{"formula": "methylated a-SiO2 slab modeling SiOCH, bearing 2.8 Si-CH3 groups and 1.4 OH groups per nm²", "case": "reaction O-H* + Ru(dmpd)2 → O-Ru(dmpd)* + Hdmpd (Ru(dmpd)2 = bis(2,4-dimethylpentadienyl)ruthenium), surface cell area 1.45 nm², p = 10 Pa", "xc": "transition-state theory on HSE06-D3(BJ)//r2SCAN+rVV10", "remark": "not checked against measurements; one patch of a glass that a learned potential made; the slab may have a lower form", "Ea,des of the gaseous product at 250 °C (Arrhenius) [eV]": 1.27, "log10 of the first-order rate constant for desorption of the gaseous product in s⁻¹ at 250 °C": 7.7}
{"formula": "β-phase Si3N4(0001) covered by 6.0 OH and 6.0 NH per nm²", "case": "reaction O-H* + RuCp2 → O-Ru(C5H5)* + CpH (RuCp2 = bis(cyclopentadienyl)ruthenium), surface cell area 1.50 nm², p = 10 Pa", "xc": "transition-state theory on rev-vdW-DF2//r2SCAN+rVV10", "remark": "not checked against measurements; the slab has a lower form", "Ea,des of the gaseous product at 250 °C (Arrhenius) [eV]": 1.35, "log10 of the first-order rate constant for desorption of the gaseous product in s⁻¹ at 250 °C": 6.0}